Within GAM, L12 Ni3Ge is found to have a density of states within about 0.4 eV of the Fermi energy of 0.829 states/eV per atom.
Within PBEsol, the point defect Pt_Ag in Ag1 Bi1 Ca1 (space group Cmc2_1, no. 36) (1 of 8 replaced) is found to have a substitution energy E_sub of -0.4 eV.
Within r²SCAN, a (11-20) slab of Hg1 Te5 Zn4 (space group R3m, no. 160) (6.5 Å thick layer) is found to have an ionisation energy of 5.4 eV.
Fe4 Ge3 Si5 (space group C2, no. 5) was studied in SCAN, where its hole effective mass mh* harmonically averaged over directions equals 0.249 m_e and its mixing energy relative to FeGe2 and FeSi2 in the P42/mnm structure equals 16.39 meV/atom.
A (110) slab of Cu1 Pt1 (space group Pmc2_1, no. 26) (11.4 Å thick layer) was studied in PBEsol, where its vacuum work function equals 5.1 eV.
The point defect Vac_Te× (site 2 of 8) in Mo2 Te8 V1 W1 (space group P3m1, no. 156) (supercell size: 36 atoms, reference: pure elements) was studied in r2SCAN+rVV10, where its defect formation energy equals 2.1 eV.
Within HSE06, a (110) slab of Ba1 La3 (space group P4/mmm, no. 123) (5.2 Å thick layer) (remark: doubtful: it includes the strain energy of another functional's geometry) is found to have a γ_surf of 0.5 J/m².
The (010) surface of KTl2Br3 (space group Immm) (16.4 Å film) was studied in r²SCAN, where its electron affinity equals 2.2 eV.
Within PET-OMat-S (machine-learned potential), Cd substituting for In in Pd2InGa (space group P4/mmm) (1 in 8) is found to have a substitution energy E_sub of 0.0 eV.
The point defect C_N in N2 P1 Zr4 (space group Cmcm, no. 63) (1 of 8 replaced) was studied in HSE06 (remark: doubtful: the cell isn't fully relaxed), where its substitution energy E_sub equals 1.3 eV.
Within TASK, a (110) slab of Ca1 Sn1 Sr1 (space group F-43m, no. 216) (13.6 Å thick layer) is found to have an ionisation energy of 3.0 eV.
The point defect Ag_Rh in Ir4 Rh1 (space group C2/m, no. 12) (1 of 6 replaced) was studied in PBEsol, where its density of states within about 0.4 eV of the Fermi energy equals 0.994 states/eV per atom.
Within PBEsol, the point defect P_Si× in Nb5 P1 Si2 (space group Fmmm, no. 69) (supercell of 32 atoms) is found to have a density of states within about 0.4 eV of the Fermi energy of 0.536 states/eV per atom.
Se1 V3 (space group Pm-3n, no. 223) was studied in PBEsol, where its average volume per atom equals 13 Å3/atom.
Ba5 S4 Te1 (space group Immm, no. 71) was studied in r²SCAN, where its average volume per atom equals 35 Å3/atom.
Within PBEsol, a (110) slab of SrGeF6 (strontium hexafluorogermanate) (space group Fm-3m, no. 225) (11.9 Å thick layer) is found to have an electron affinity of 3.3 eV.
Within HISS, Ag12 In6 Sn1 (space group R-3, no. 148) is found to have a density of states within about 0.4 eV of the Fermi energy of 0.271 states/eV per atom.
An atomically thin sheet of O3-nickel dioxide (4-layer) was studied in rVV10, where its cleaving energy equals 0.5 J/m².
Nb4BC7 (space group P-6m2) was studied in PBEsol, where its average volume per atom equals 9 Å3/atom.
Within r²SCAN, a (10-11) slab of In4 Ir1 Rh2 (space group R-3m, no. 166) (7.7 Å thick layer) is found to have a density of states within about 0.2 eV of the Fermi energy of 0.602 states/eV per atom.
Within PBEsol, a (10-10) slab of Mg2 Pd3 Sn1 (space group P-3m1, no. 164) (11.7 Å thick layer) is found to have a γ_surf of 1.3 J/m².
A (10-10) slab of Au4 Mg3 Y2 (space group P-3m1, no. 164) (12.3 Å thick layer) was studied in r2SCAN+D3(BJ), where its calculated VBM–CBM gap equals 0.0 eV.
Within HSE06, a film, in (11-20) orientation, of Co1 Fe6 (slab thickness ca. 10 Å, Miller indices {321} in the underlying cubic lattice, Mn substitution at the outermost Fe positions) is found to have a density of states within about 0.2 eV of the Fermi energy of 0.332 states/eV per atom, a spin polarization P close to the Fermi level of -31.99 % and a largest local magnetic moment (spin contribution) of 3.913 μB.
Within r2SCAN+rVV10, a (110) slab of Co4 Fe5 Pd1 (space group P4/m, no. 83) (9.0 Å thick layer) (remark: doubtful: it includes the strain energy of another functional's geometry) is found to have a γ_surf of 3.1 J/m².